{"formula": "hydroxylated wurtzite ZnO(10-10), with 3.0 terminal OH, 3.0 bridging OH and 3.0 H2O per nm²", "case": "reaction O-H* + ZrCl4 → O-ZrCl3* + HCl (first ligand exchange), 1.34 nm² cell", "xc": "r2SCAN+rVV10", "remark": "other bonds change too", "length of the new Zr-O bond in the product [Å]": 1.89}
{"formula": "α-cristobalite SiO₂(101) surface with 4.9 single silanols/nm²", "case": "etch step (*O)2ZrF2 + H2O(g) → (*O)ZrF2(OH)···*OH (H2O adding across the Zr-O back bond; once the site has reacted with 1 HF; Zr in place of the reacting Si atom; the site also has a dative bond to *OH), 1.63 nm² cell", "xc": "r2SCAN+rVV10", "length of the new Zr-O bond in the product [Å]": 2.00, "length of the new O-H bond in the product [Å]": 1.00}